DFT results

r2SCAN+rVV10 run on C2H6PONSCl2 (space group P-1) finished: energy of formation = -0.37 eV/atom
r2SCAN+U run on BiMnVO5 (space group P2_1/c) finished: energy of formation = -2.07 eV/atom
r²SCAN run on MgZr3Fe8 (space group R3m) finished: energy of formation = -0.13 eV/atom
r²SCAN run on Mn2Ga3 (space group P4/m) finished: energy of formation = -0.18 eV/atom
r²SCAN run on Mo2O3 (space group R-3c) finished: energy of formation = -1.87 eV/atom
r2SCAN+rVV10 run on Ba2Pd(AsO4)2 (space group C2/m) finished: energy of formation = -2.04 eV/atom
r2SCAN+rVV10 run on KAg2Te2 (space group I4/mmm) finished: energy of formation = -0.46 eV/atom
r2SCAN+rVV10 run on 2H delafossite AgAlO2 finished: energy of formation = -2.22 eV/atom
HSE06 run on Sr2Hf3O8 (space group C2/m) finished: energy of formation = -3.46 eV/atom
r²SCAN run on V2MoSnH (space group Ama2) finished: energy of formation = -0.13 eV/atom
r²SCAN run on Ir2InB2 (space group Cmmm) finished: energy of formation = 0.11 eV/atom
r²SCAN run on KNiH3 (space group P6_3/mmc) finished: energy of formation = -0.27 eV/atom